Simulation summary

Task: estimate the transition-state theory on ωB97M-V//r²SCAN+rVV10 result for (cyclopentadienyl)tris(dimethylamido)zirconium adsorbed on a full inhibitor layer of (dimethylamino)trimethylsilane (bound by SiMe3(NMe2) + H* → SiC3H9* + C2H7N; 2.5 per nm²) on amorphous HfO2 surface with an OH density of 6.7 nm⁻² (1.19 nm² cell) (remark: not checked against measurements; one patch of a glass that a learned potential made; with estimated vibrations).
Answer: Arrhenius desorption activation energy of the intact molecule at 250 °C 0.81 eV, 150 °C rate constant for desorption as the intact molecule, as log10(k/s⁻¹) 9.3, 250 °C rate constant for desorption as the intact molecule, as log10(k/s⁻¹) 11.2 and 350 °C rate constant for desorption as the intact molecule, as log10(k/s⁻¹) 12.4

Q: What does transition-state theory on r²SCAN+rVV10 give for (1-ethyl-1,4-cyclohexadiene)(ethylbenzene)ruthenium adsorbed on amorphous SiO2 with a surface F density of 4.1 nm⁻² (1.45 nm² cell) (remark: not checked against measurements; crowded by its periodic images; one patch of a glass that a learned potential made; the slab has a lower form)?
A: The Arrhenius desorption activation energy of the intact molecule at 250 °C is 0.72 eV, the log10 of the prefactor of molecular desorption in s⁻¹ at 250 °C is 18.2, the 150 °C rate constant for desorption as the intact molecule, as log10(k/s⁻¹) is 9.6, the 250 °C rate constant for desorption as the intact molecule, as log10(k/s⁻¹) is 11.3, the 350 °C rate constant for desorption as the intact molecule, as log10(k/s⁻¹) is 12.3 and the 450 °C rate constant for desorption as the intact molecule, as log10(k/s⁻¹) is 13.1.